{"formula": "ScAg2In4", "sg": "P4/mmm", "xc": "WC", "density of states within about 0.2 eV of the Fermi level [states/eV per atom]": 0.409}
{"formula": "WAs2", "sg": "C2/m", "case": "-1.2% biaxial strain in the (010) plane", "xc": "DFT-r2SCAN", "density of states within about 0.2 eV of the Fermi level [states/eV per atom]": 0.367, "energy relative to the unstrained cell [meV/atom]": 5.579, "mean in-plane stress, positive in tension [GPa]": -4.335}
{"formula": "V6CO2", "sg": "P-31m", "xc": "LAK", "density of states within about 0.2 eV of the Fermi level [states/eV per atom]": 0.743}
{"formula": "In5N4P", "sg": "#160", "case": "under 5 GPa", "xc": "WC", "density of states within about 0.2 eV of the Fermi level [states/eV per atom]": 0.062}
{"formula": "ordered Ga0.75Al0.25As0.25Sb0.75", "sg": "#156", "xc": "r²SCAN+SOC", "density of states within about 0.2 eV of the Fermi level [states/eV per atom]": 0.023}
{"formula": "ZnRh2Cu", "sg": "#119", "case": "at the lattice parameters of IrRh2Zn", "xc": "DFT (LDA)", "density of states within about 0.2 eV of the Fermi level [states/eV per atom]": 1.316, "mean Fermi velocity [10⁵ m/s]": 1.871, "largest spin moment on one atom [μB]": 0.000}
{"formula": "TaNiCuAl", "sg": "F-43m", "case": "on the lattice of TaIrCuAl", "xc": "WC", "density of states within about 0.2 eV of the Fermi level [states/eV per atom]": 0.504, "mean Fermi velocity [10⁵ m/s]": 4.201, "largest spin moment on one atom [μB]": 0.000}
{"formula": "ScMg6Ca", "sg": "#187", "case": "at the lattice parameters of CaMg6Y", "xc": "r²SCAN+SOC", "density of states within about 0.2 eV of the Fermi level [states/eV per atom]": 0.736}
{"formula": "Zr4GaSi", "sg": "I422", "xc": "vdW-DF-cx", "density of states within about 0.2 eV of the Fermi level [states/eV per atom]": 0.765}
{"formula": "NiCo3Mo2", "sg": "#187", "xc": "DFT-HSE06", "density of states within about 0.2 eV of the Fermi level [states/eV per atom]": 0.601, "spin polarisation near the Fermi level [%]": -19.91, "largest spin moment on one atom [μB]": 2.088}
{"formula": "ordered Ba0.5Ca0.5Zn0.5Mg0.5", "sg": "#216", "xc": "DFT-r2SCAN", "density of states within about 0.2 eV of the Fermi level [states/eV per atom]": 0.869, "mean Fermi velocity [10⁵ m/s]": 3.786, "Drude plasma energy (mean over directions) [eV]": 3.288, "resistivity times mean free path, ρλ (mean over directions) [10⁻¹⁶ Ω m²]": 20.30}
{"formula": "RuGe2", "sg": "#12", "case": "-1% uniaxial deformation along [100]", "xc": "DFT-PBEsol", "density of states within about 0.2 eV of the Fermi level [states/eV per atom]": 0.247, "energy relative to the unstrained cell [meV/atom]": 1.527, "uniaxial stress, positive in tension [GPa]": -3.085}
{"formula": "AlGa3N3P", "sg": "#156", "xc": "MN15-L", "density of states within about 0.2 eV of the Fermi level [states/eV per atom]": 0.040}
{"formula": "Pt2IrW3", "sg": "#123", "xc": "SCAN", "remark": "doubtful: the average over energy may be far from the value at the Fermi level itself, and can even change the other way", "density of states within about 0.2 eV of the Fermi level [states/eV per atom]": 0.622}
{"formula": "CuLaBaO4", "sg": "#107", "case": "biaxially strained by +2% in the (001) plane", "xc": "LAK", "density of states within about 0.2 eV of the Fermi level [states/eV per atom]": 0.233}
{"formula": "MgYAu2Cd2", "sg": "P-3m1", "case": "+0.5% biaxial strain in the (0001) plane", "xc": "r²SCAN+rVV10", "density of states within about 0.2 eV of the Fermi level [states/eV per atom]": 0.446, "energy relative to the unstrained cell [meV/atom]": 0.682, "mean in-plane stress, positive in tension [GPa]": 1.026}
{"formula": "ZnPdCa2P2", "sg": "#187", "xc": "HSEsol+SOC", "density of states within about 0.2 eV of the Fermi level [states/eV per atom]": 0.328}
{"formula": "ordered In0.8Ga0.2As0.2Sb0.8", "sg": "#160", "case": "under 3 GPa", "xc": "DFT (LDA)", "density of states within about 0.2 eV of the Fermi level [states/eV per atom]": 0.046}
{"formula": "Ir3Ru", "sg": "#139", "xc": "DFT (LDA)", "density of states within about 0.2 eV of the Fermi level [states/eV per atom]": 0.940, "mean Fermi velocity [10⁵ m/s]": 6.491}
{"formula": "Ni5TiP", "sg": "#123", "xc": "TPSS", "density of states within about 0.2 eV of the Fermi level [states/eV per atom]": 0.520}
{"formula": "Hf2B", "sg": "#160", "xc": "optB88-vdW", "density of states within about 0.2 eV of the Fermi level [states/eV per atom]": 0.602}
{"formula": "SnAu8", "sg": "#139", "xc": "PBEsol+SOC", "remark": "doubtful", "density of states within about 0.2 eV of the Fermi level [states/eV per atom]": 0.314}
{"formula": "epsilon-tetramanganese nitride", "case": "under 6 GPa", "xc": "DFT-r2SCAN", "density of states within about 0.2 eV of the Fermi level [states/eV per atom]": 0.915, "spin polarisation near the Fermi level [%]": -31.90, "largest spin moment on one atom [μB]": 3.904, "experiment": "Mn4N (perovskite type, Pm-3m) at ambient pressure: ordered moment = 0.9 μB (for Mn, Mn(f) site, antiparallel to Mn(e))"}
{"formula": "AgPd4Sr", "sg": "#216", "xc": "DFT-HSE06", "density of states within about 0.2 eV of the Fermi level [states/eV per atom]": 0.453}
{"formula": "VTaSi2Sb2", "sg": "#99", "xc": "WC", "density of states within about 0.2 eV of the Fermi level [states/eV per atom]": 0.258}
{"formula": "MoNb2Ti", "sg": "#216", "xc": "DFT-HSE06", "density of states within about 0.2 eV of the Fermi level [states/eV per atom]": 1.221, "mean Fermi velocity [10⁵ m/s]": 5.469}
{"formula": "AlCdNiZr", "sg": "#187", "case": "at the lattice parameters of ZrNiAuAl", "xc": "DFT-PBEsol", "density of states within about 0.2 eV of the Fermi level [states/eV per atom]": 0.434}
{"formula": "In6Ir", "sg": "#123", "case": "(110) biaxial strain, ε∥ = +3%, ε⊥ = 0", "xc": "DFT-r2SCAN", "density of states within about 0.2 eV of the Fermi level [states/eV per atom]": 0.478, "mean in-plane stress, positive in tension [GPa]": 3.065}
{"formula": "Sb3AlN3As", "sg": "Pm", "xc": "DFT (LDA)", "density of states within about 0.2 eV of the Fermi level [states/eV per atom]": 0.254}
{"formula": "NbScAs", "sg": "#129", "xc": "MS-PBEl", "density of states within about 0.2 eV of the Fermi level [states/eV per atom]": 0.540}
{"formula": "Pb2TiNbO6", "sg": "P4/mmm", "xc": "PBEsol+U", "density of states within about 0.2 eV of the Fermi level [states/eV per atom]": 0.257}
{"formula": "HfCo2Si2", "sg": "#139", "xc": "DFT (LDA)", "density of states within about 0.2 eV of the Fermi level [states/eV per atom]": 0.484}